DFT results

near-interface oxygen vacancy in a-ZrO2/a-Al2O3, site in the amorphous ZrO2 film, 4.1 Å off interface 2, CN = 3 (Zr) / r2SCAN (remark: one site in one model; shallow levels aren't counted; a lower structure may be missing) / stable charge state at the a-ZrO2 VBM 2 e / stable charge state with the Fermi level at the conduction band minimum of a-ZrO2 0.00 e